Simulation summary

| formula | space group | case | lab value | method | result |
|---|---|---|---|---|---|
| rhombohedral RbPaSe₃ | R3̄m | - | - | r2SCAN+rVV10 | D_calc 5.32 g/cm^3; E_hull (compound itself excluded from the hull) 43 meV atom⁻¹; cohesive energy 4.71 eV per atom |
| trigonal TlYTe₂ | P3̄m1 | - | TlYTe2 (monoclinic): density = 6.7 g/cm³ (X-ray density) | r2SCAN+rVV10 | D_calc 6.56 g/cm^3; E_hull (compound itself excluded from the hull) 31 meV atom⁻¹; cohesive energy 4.14 eV per atom |
| SrV2Cl6 | P-31m | - | - | r2SCAN+U | D_calc 2.93 g/cm^3; E_hull (compound itself excluded from the hull) 24 meV atom⁻¹ |
| cubic AuCdAl | F4̄3m | - | - | DFT (r2SCAN) | D_calc 9.01 g/cm^3; E_hull (compound itself excluded from the hull) 120 meV atom⁻¹; cohesive energy 2.91 eV per atom; electronic density of states at the Fermi level N(E_F) 0.34 per eV per atom |
| monoclinic Ag₃O₄ | P2₁/c | - | - | DFT (PBE) | D_calc 6.60 g/cm^3; E_hull (compound itself excluded from the hull) 57 meV atom⁻¹; cohesive energy 2.90 eV per atom; electronic density of states at the Fermi level N(E_F) 0.60 per eV per atom |
| orthorhombic ZrSiB | Cmcm | - | - | DFT (r2SCAN) | D_calc 5.07 g/cm^3; E_hull (compound itself excluded from the hull) 245 meV atom⁻¹; cohesive energy 6.13 eV per atom; electronic density of states at the Fermi level N(E_F) 0.32 per eV per atom |
| orthorhombic FePO₄ | C222 | - | FePO4 (phase not stated): density = 3.04 g/cm³ | DFT (r2SCAN) | D_calc 1.66 g/cm^3; E_hull (compound itself excluded from the hull) 41 meV atom⁻¹; cohesive energy 5.31 eV per atom |
| orthorhombic PmSI | Pmmn | - | - | rev-vdW-DF2 | D_calc 4.65 g/cm^3; E_hull (compound itself excluded from the hull) 49 meV atom⁻¹ |
| orthorhombic Ca₂Ga₂O₅ | Ima2 | - | - | DFT (r2SCAN) | D_calc 4.58 g/cm^3; E_hull (compound itself excluded from the hull) 9 meV atom⁻¹; cohesive energy 5.30 eV per atom |
| YMnGa | P-62m | - | - | DFT (PBE) | D_calc 5.88 g/cm^3; E_hull (compound itself excluded from the hull) 139 meV atom⁻¹; cohesive energy 3.88 eV per atom; electronic density of states at the Fermi level N(E_F) 0.81 per eV per atom |
| orthorhombic MgSn₂F₆ | Fdd2 | - | - | DFT (PBE) | D_calc 3.04 g/cm^3; cohesive energy 4.29 eV per atom |
| rhombohedral Be₄Ti₂N₅ | R3̄m | - | - | DFT (r2SCAN) | D_calc 3.80 g/cm^3; cohesive energy 5.75 eV per atom; electronic density of states at the Fermi level N(E_F) 0.23 per eV per atom |
| tetragonal CsAu₄Sb₂ | I4/mmm | - | - | r2SCAN+rVV10 | D_calc 8.86 g/cm^3; E_hull (compound itself excluded from the hull) 106 meV atom⁻¹; cohesive energy 3.23 eV per atom; electronic density of states at the Fermi level N(E_F) 0.29 per eV per atom |
| orthorhombic MgPtAu₄ | Cmmm | - | - | DFT (r2SCAN) | D_calc 16.54 g/cm^3; cohesive energy 3.85 eV per atom; electronic density of states at the Fermi level N(E_F) 0.25 per eV per atom |
| tetragonal Ba₂U₂ZrO₁₀ | I4/mmm | NM calculation | - | r2SCAN+U | D_calc 7.51 g/cm^3 |
| hexagonal TiH₃ | P6₃/mmc | - | - | DFT (r2SCAN) | D_calc 3.53 g/cm^3; E_hull (compound itself excluded from the hull) 83 meV atom⁻¹; cohesive energy 3.24 eV per atom; electronic density of states at the Fermi level N(E_F) 0.43 per eV per atom |
| orthorhombic NaTaO₃ | Pnma | - | density = 7.127 g/cm³ (single crystal) | DFT (r2SCAN) | D_calc 7.15 g/cm^3; E_hull (compound itself excluded from the hull) -57 meV atom⁻¹; cohesive energy 6.41 eV per atom |
| La8(CN2)11I2 | C2/m | - | - | r2SCAN+rVV10 | D_calc 4.15 g/cm^3; E_hull (compound itself excluded from the hull) 13 meV atom⁻¹; cohesive energy 6.27 eV per atom |
| monoclinic Li₂CoO₃ | C2/m | - | - | r2SCAN+U | D_calc 4.09 g/cm^3; electronic density of states at the Fermi level N(E_F) 0.071 per eV per atom |
| spinel NiFe₂O₄ | - | - | density = 5.38 g/cm³ (theoretical (fully dense) density) | r2SCAN+U | D_calc 5.17 g/cm^3 |
| tetragonal Rb₂MoBr₆ | I4/mmm | - | - | r2SCAN+rVV10 | D_calc 4.37 g/cm^3; E_hull (compound itself excluded from the hull) -48 meV atom⁻¹; cohesive energy 3.17 eV per atom |
| orthorhombic Nb₅Ga₁₃ | Cmmm | - | - | DFT (PBE) | D_calc 7.77 g/cm^3; E_hull (compound itself excluded from the hull) -9 meV atom⁻¹; cohesive energy 4.15 eV per atom; electronic density of states at the Fermi level N(E_F) 0.33 per eV per atom |
| Li4CdWN4 | I-42m | - | - | r2SCAN+rVV10 | D_calc 5.77 g/cm^3; cohesive energy 4.14 eV per atom |
| cubic CoBe | Pm3̄m | - | density = 6.307 g/cm³ (X-ray density) | DFT (PBE) | D_calc 6.47 g/cm^3; E_hull (compound itself excluded from the hull) -110 meV atom⁻¹; cohesive energy 4.67 eV per atom; electronic density of states at the Fermi level N(E_F) 0.91 per eV per atom |
| orthorhombic Au₅S₂Br | Cmme | - | - | r2SCAN+rVV10 | D_calc 9.64 g/cm^3; E_hull (compound itself excluded from the hull) 30 meV atom⁻¹; cohesive energy 3.38 eV per atom |
| tetragonal RbCuC₂ | P4/mmm | - | - | r2SCAN+rVV10 | D_calc 2.96 g/cm^3; E_hull (compound itself excluded from the hull) 306 meV atom⁻¹; cohesive energy 4.82 eV per atom |
| orthorhombic YNi₄CuSi₃ | Cmcm | - | - | DFT (r2SCAN) | D_calc 6.48 g/cm^3; E_hull (compound itself excluded from the hull) 348 meV atom⁻¹; cohesive energy 4.83 eV per atom; electronic density of states at the Fermi level N(E_F) 0.38 per eV per atom |
| cubic Cs₂BaOsO₆ | Fm3̄m | - | - | DFT (r2SCAN) | D_calc 6.26 g/cm^3; E_hull (compound itself excluded from the hull) -19 meV atom⁻¹; cohesive energy 4.68 eV per atom |
| LiPtIn4 | I422 | - | - | DFT (PBE) | D_calc 8.65 g/cm^3; E_hull (compound itself excluded from the hull) 39 meV atom⁻¹; cohesive energy 3.03 eV per atom; electronic density of states at the Fermi level N(E_F) 0.42 per eV per atom |
| tetragonal Gd₂IrAu₃Ga₄ | P4̄m2 | - | - | DFT (r2SCAN) | D_calc 11.95 g/cm^3; cohesive energy 4.35 eV per atom; electronic density of states at the Fermi level N(E_F) 0.45 per eV per atom |
| Sc4BCl5 | C2/m | - | - | DFT (PBEsol) | D_calc 3.09 g/cm^3; electronic density of states at the Fermi level N(E_F) 0.40 per eV per atom |
| tetragonal Ta₃VC₄ | I4/mmm | - | - | DFT (r2SCAN) | D_calc 12.40 g/cm^3; E_hull (compound itself excluded from the hull) 27 meV atom⁻¹; cohesive energy 8.02 eV per atom; electronic density of states at the Fermi level N(E_F) 0.38 per eV per atom |